Calculated properties

When Sr3VAsO8 in R3m, #160 is calculated with PET-MAD-S 1.6 (machine-learned potential), the Hill shear modulus is 41.38 GPa, the Young's modulus (Voigt–Reuss–Hill average) is 107.9 GPa, the maximum zone-centre vibrational frequency of the computational cell is 880.1 cm⁻¹, the Poisson's ratio (Hill) is 0.304, the vL (polycrystal) is 5.577 km/s and the aggregate shear-wave velocity VS is 2.962 km/s.